DFT results

When Fe substituting for W (next to 6 S) in W2S3Se (space group P3m1) (under +1% of biaxial strain in the (0001) plane, 1 in 8) is calculated with LDA+U (remark: doubtful: the moment doesn't fit the electron count, so bands are partly filled on this k-mesh), the net spin magnetisation per cell is 2.125 μ_B and the highest spin magnetic moment among all atomic sites is 2.774 μ_B. We ran GGA-PBE on the point defect Sb(Zn) (site 2 of 6) in S5 Te1 Zn6 (space group P3m1) (1 out of 18) and found that its substitution energy is 2.99 eV. When an Ir1 Ru1(11-20) slab (space group P-6m2) (5.5 Å slab) is calculated with MACE-MPA-0 (machine-learned potential), the surface energy σ is 3.18 J/m². We ran GGA-PBEsol on the neutral point defect As(In) in As4 Ga3 In1 (space group R3m) (32-atom supercell) and found that its mean outward relaxation of the nearest neighbours around the defect is -0.002 Å and its max. displacement of host atoms is 0.042 Å. When PdSbTe (space group P213) is calculated with revTPSS (remark: doubtful: it includes the strain energy of another functional's geometry), the formation energy per atom is -0.36 eV per atom. When O4 Ru1 Ti1 (space group P-421m) is calculated with GGA-PBE, the unit-cell parameter a is 4.665 Å, the lattice constant c is 5.879 Å, the theoretical density is 5.528 g/cm3, the average nearest-neighbour interatomic distance is 1.946 Å and the smallest interatomic separation is 1.945 Å. When Ni1 Pd1 Si2 (space group Pmn21) is calculated with SevenNet-0 (machine-learned potential) (remark: doubtful: it relaxed to a cell whose proportions differ from the given one's by over 8%), the polycrystalline shear modulus in the Voigt-Reuss-Hill approximation is 39.44 GPa, the E_VRH is 108.8 GPa, the VRH Poisson's ratio is 0.379, the longitudinal wave speed c_L in a polycrystal is 5.464 km/s, the transverse sound velocity v_t of the polycrystalline aggregate is 2.411 km/s and the Θ_D (elastic) is 340.0 K. We ran PET-MAD-S 1.6+D3(BJ) (machine-learned potential) on O6 Sr2 Ti1 Zr1 (space group I4/m) and found that its volume per atom is 12.8 Å³/atom. When a neutral S vacancy (next to 1 Mo and 2 W) in WMo3S6Se2 (space group Pmm2) (24-atom cell, from the pure elements) is calculated with PBE+D3(BJ), the defect formation energy is 3.55 eV. When Al1 In1 P2 (space group P3m1) is calculated with GGA-PBE, the calculated largest spacing between adjacent energy levels near the Fermi level is 1.301 eV and the calculated energy gap between occupied and unoccupied states is 1.301 eV. When Al0.5In0.5P (alloy, F-43m) is measured, the smallest direct gap is 2.61 eV (film, 6e+17 carriers per cm³, p-type cladding layer in laser structure, photoreflectance). When Nb2 O8 Ti1 V1 (space group C222) is calculated with SevenNet-l3i5 (machine-learned potential), the polycrystalline shear modulus in the Voigt-Reuss-Hill approximation is 31.29 GPa, the E_VRH is 86.68 GPa, the highest Γ-point phonon frequency of the simulation cell is 758.7 cm⁻¹, the mixing energy relative to VNbO4 and TiNbO4 in the I-4m2 structure is -30.84 meV/atom, the VRH Poisson's ratio is 0.385 and the longitudinal wave speed c_L in a polycrystal is 6.143 km/s. We ran GGA-PBE on C2 Si1 W1 (space group P63mc) and found that its volume per atom is 11.8 Å³/atom. When a Hf1 Si2 Ti1(0 1 0) slab (space group Pmc21) (10.2 Å slab) is calculated with DFT-LDA (remark: doubtful: it includes the strain energy of another functional's geometry), the surface energy σ is 2.75 J/m². We ran GGA-PBEsol on the (100) surface of Ru2Cu3Al5 (space group C2/m) (6.1 Å film) and found that its average nearest-neighbour interatomic distance is 2.459 Å, its film thickness measured between the outermost atomic centers is 4.921 Å and its smallest interatomic separation is 2.352 Å. We ran r²SCAN on Pd2 Si2 Th1 (space group I4/mmm) and found that its unit-cell parameter a is 4.217 Å and its lattice constant c is 10.03 Å. When MgZnSe2 (space group P3m1) is calculated with r²SCAN, the unit-cell parameter a is 4.103 Å, the lattice constant c is 6.727 Å, the theoretical density is 4.193 g/cm3, the average nearest-neighbour interatomic distance is 2.485 Å and the smallest interatomic separation is 2.455 Å. We ran PW91 on Nb6AlGa (space group Pm-3) and found that its calculated electronic band gap is 0.00 eV. We ran GGA-PBEsol on a neutral H interstitial in Ba2TiTaO6 (space group P4/mmm) (30-atom cell) and found that its max. displacement of host atoms is 0.501 Å. When As1 In3 P2 (space group I4/mmm) is calculated with PET-MAD-S 1.6 (machine-learned potential), the lowest zone-centre optic mode frequency (negative when imaginary) is 45.30 cm⁻¹. We ran GGA-PBEsol on CaMgMn3O8 (space group Cm) and found that its calculated electronic band gap is 0.82 eV. When a sheet of Re2 S6 W1 is calculated with DFT-LDA (remark: doubtful: the smearing may have much effect on the result), the highest spin magnetic moment among all atomic sites is 0.001 μ_B. We ran GGA-PBE on a sheet of Hf1 S1 Se1 (space group P3m1) (2-layer slab) (remark: doubtful) and found that its CBM depth below vacuum is 5.30 eV. We ran GGA-PBE on a fluorite-type CoSi2(1 1 1) slab (6.1 Å slab) and found that its work function Φ is 5.11 eV. Experimentally, CoSi2 (Fm-3m) has a work function of 4.62 eV (polycrystal). We ran GGA-PBEsol on a wurtzite MgSe(11-20) slab (8.4 Å slab) and found that its CBM depth below vacuum is 3.52 eV.